L12 ScAl3 (Pm-3m), neutral Sc vacancy, 32-atom cell / LDA / D(E) averaged from about 0.4 eV below to about 0.4 eV above E_F 0.342 states/eV per atom
(110) Al5CuIr4 surface (No. 123), 8.4 Å film / r²SCAN / surface energy 1.9 J m-2